Calculated properties

## orthorhombic Hf0.5Zr0.5O2(100) on amorphous SiO2, O atom (bonded to 2 Zr at 2.08 to 2.41 Å and 2 Hf at 2.16 to 2.30 Å; 2.3 Å from the defect's centre; 5.2 Å into the orthorhombic Hf0.5Zr0.5O2 from the interface) at an O vacancy (charge +2; 4.5 Å into the orthorhombic Hf0.5Zr0.5O2 from the interface) in a stack
HSE results
remark: one small model of the interface; the alloy is an ordered stand-in; includes a wider rearrangement of the stack
intrinsic-atomic-orbital (IAO) charge of O (ground state): -0.82 e